At the r2SCAN level, GaV (space group P4/mmm, No. 123) shows a ΔE_f of -0.30 eV per atom.
According to r2SCAN, CrNb12O8 (space group P4/mmm, No. 123) has a mean atomic volume of 13.8 A^3/atom.
At the r2SCAN level, AgAsO3 (space group R-3) shows a magnetization M of 0.00 μB/atom.
According to r2SCAN, O5Y4 (space group Pbca, No. 61) has a magnetization M of 0.00 μB/atom.
At the r2SCAN level, a (20-1)-oriented Co3Se4 surface (space group C2/c, No. 15) shows an E_surf of 0.59 J/m².
At the r²SCAN+U level, CoNiO3 (space group R3, No. 146) shows a ΔE_f of -1.06 eV per atom.
According to r2SCAN, C4HfZr4 (space group Cm, No. 8) has a ρ of 7.56 g/cm^3, an E_compound − E_competing phases of 4 meV per atom, a crystal binding energy relative to isolated atoms of 7.59 eV per atom and a DOS at E_F of 0.32 per eV per atom.
According to derived from AFQMC on cohesion (with the RPA's size correction), rock-salt CdS (space group Fm-3m) has an electron correlation contribution to the cohesive energy of 1.26 eV per atom.